First-principles data

Compound	Symmetry	Case	Functional	Result
rhombohedral Sb₂Te₃	R3̄m	Si-on-Sb substitution	DFT-HSE06	shortest Si–Te separation, defect charge -1 2.77 Å; Δr(Si) from the lattice site, q = -1 0.02 Å
cubic ZnTe	-	Si-on-Zn substitution	DD-RSH-CAM	shortest Si–Te separation, defect charge +2 2.54 Å; Δr(Si) from the lattice site, q = +2 0.00 Å; shortest Si–Te separation, defect charge +1 2.62 Å; Δr(Si) from the lattice site, q = +1 0.10 Å; shortest Si–Te separation, defect charge 0 2.64 Å; Δr(Si) from the lattice site, q = 0 1.84 Å